DFT (r2SCAN) gives a self-trapped hole (STH) in scheelite-type SrCrO4 a trapping energy of 0.45 eV, a height of the level above the top of the valence band of 1.12 eV and a lattice distortion energy of 0.67 eV.
r2SCAN+rVV10 with HSE06 band edges predicts that Sn_{Bi} in AgBi2Se3Cl in No. 11 (Wyck. 2e, frac. coords [0.19, 0.25, 0.93]) has a transition level (-/+) above E_v of 0.46 eV and a transition level (-/+) below E_c of 0.64 eV.
hybrid DFT (HSE06) predicts that a (311)-oriented SiAs4Se8 surface in No. 216 (terminated by half a plane of Se over Si and 2 As, from the bulk band edges) has an ionization potential of 5.5 eV.
DFT (r2SCAN) gives the (210) surface of TaCoGe in Pnma (ending in Ge over Ta) a mean tensile surface stress (τ_11 + τ_22)/2 of 2.4 N/m.
DFT (r2SCAN) gives a (10-10)-oriented Li13Sn5 surface in No. 164 (terminated by Li4Sn2 over Li5Sn) an E_surf of 0.9 J m⁻².
DFT (r2SCAN) predicts that a (101)-oriented Y4PtGa3 surface in No. 44 (terminated by Y over Y, Ga, Y and Ga) has a WF of 3.2 eV.
r2SCAN with HSE06 band edges predicts that Li on Zn's site in Mg3ZnO4 in Cmmm (remark: further charges may be stable) has a number of unpaired electrons in the 0 charge state of 1 and a number of unpaired electrons in the -1 charge state of 0.00.
r2SCAN+rVV10 with HSE06 band edges predicts that F on Se's site in AgMg2AlSe4 in I-42m has a 0–0 transition energy for hole capture starting from charge state -1 of 1.65 eV, a lattice reorganization energy λ (h⁺ capture, initial q = -1) of 0.64 eV, a ⟨ħω⟩ (h⁺ capture, initial q = -1) of 26 meV, a lower-bound estimate of the Huang–Rhys parameter S for hole trapping in charge state -1 of 24.6, a classical energy barrier for hole capture by multiphonon emission at charge -1 of 0.40 eV and an emission peak energy for radiative hole capture in charge state -1 of 1.01 eV.
r2SCAN with HSE06 band edges gives Mo on As's site in CsPbAsO4 in P21/m (remark: further charges may be stable) a number of unpaired electrons in the +1 charge state of 0.00, a number of unpaired electrons in the 0 charge state of 1, a number of unpaired electrons in the -1 charge state of 0.00 and a number of unpaired electrons in the -2 charge state of 1.
r2SCAN+rVV10 with HSE06 band edges gives In_{Cd} in Cu2CdGeTe3S in No. 8 a donor level (0/+) above E_v of 0.74 eV and a donor level (0/+) below E_c of 0.02 eV.
hybrid DFT (HSE06) gives a (10-10)-oriented BiScWO6 surface in No. 163 (terminated by Sc (out of ScW) over 2 O, 2 O, W (out of ScW) and 2 O, from the bulk band edges) an ionization potential of 5.0 eV.
DFT (r2SCAN) gives the (0001) surface of V10Si6C in P-31m (ending in half a plane of V over V3Si3) an out-of-plane displacement of outer vanadium atoms (positive away from the slab centre) of -0.04 angstrom.